K2Na2Cd4Bi3As (I4mm) by PET-OMat-S (machine-learned potential) => incompressibility 18 GPa
Cd2HgS2Te (Imm2) by DFT (PBEsol) => incompressibility 53 GPa
TiCuAl (No. 194) by MACE-MPA-0 (machine-learned potential) => incompressibility 115 GPa
CaAuSb (No. 186) by DFT (PBEsol) => incompressibility 64 GPa